Calculated properties

When Ga3In2N3As2 (R3m) is calculated with PBEsol, the elastic stiffness constant C44 is 29.07 GPa, the isotropic Poisson ratio (VRH) is 0.314, the empirically estimated Vickers hardness is 6.192 GPa, the polycrystalline longitudinal sound velocity is 4.972 km/s, the transverse acoustic velocity v_T in polycrystalline form is 2.592 km/s and the elastic Debye temperature θ_D is 334.8 K.
When AuLi2As (Cmcm) is calculated with PET-MAD-S 1.6 (machine-learned potential) (remark: without LO-TO splitting), the ω_max(Γ) is 368 cm-1.
We ran r2SCAN on NaYLuF7 (Amm2) and found that its lowest zone-centre optic mode frequency (negative when imaginary) is -101.0 cm-1, its average ε_∞ is 2.020 and its n_∞ (orientational average) is 1.421.
We ran r2SCAN on Zn2MgC3N6 (C2/m) and found that its ε_s is 13.5.